gallium scandium indium nitride (GaScInN3) (space group Cc) by HSE06 → ΔE_mix vs. Imm2 GaIn2N3 and Imm2 GaSc2N3 -6.187 meV atom⁻¹